DFT results

Within SevenNet-0 (machine-learned potential), CuScCsF6 (P312, no. 149) is found to have a volume of 19.0 Å^3/atom. SiGeS4 (P222_1, no. 17) was studied in PBEsol+D3 (remark: doubtful: it includes the strain energy of another functional's geometry), where its total-energy difference E − E(ordered I-4) equals 4.016 meV/atom. SnNa2MgS4 (P-42m, no. 111) (lattice fixed to that of MgAg2SnS4) was studied in rSCAN, where its calculated Eg equals 2.26 eV. Within PBEsol+SOC, Co5Y2Sb2 (P4/mmm, no. 123) is found to have a magnetization M of 0.46 μB per atom.